DFT results

Within r²SCAN+rVV10, the band of the Hf-N stretch of N bonded to two C and Hf (mixed with the rock of CH3 bonded to N; 3 modes per cell) at the reacting site after the step O-H* + Hf(NEtMe)4 → O-Hf(NEtMe)3* + HNEtMe on Si(100)-(2×1) with 0.5 ML OH and 0.5 ML H (one of each on every dimer, OH all on one side of the row) (simulation cell of 1.2 nm²) (remark: not checked against measurements; this method's intensities are noisy on Si and Ge, and weak ones by twofold or more; the product may have lower forms) is found to have an infrared intensity I⊥ (per cell, field perpendicular to the surface plane) of 2.6 km/mol. Within r²SCAN+rVV10, the band of the Si-O stretch of OH bonded to Si (mixed with the motion of the slab's own bonds; bend of OH bonded to Si; one mode per cell) at the reacting site before the step O-HfCl3* + NH3 → O-HfCl2(NH2)* + HCl (earlier: HfCl4 binds at O-H and loses Cl as HCl) on (101)-oriented alpha-cristobalite SiO₂ with 4.9 Q3 Si-OH surface sites per nm² (simulation cell of 1.6 nm²) (remark: not checked against measurements) is found to have an infrared intensity I⊥ (per cell, field perpendicular to the surface plane) of 11 km/mol.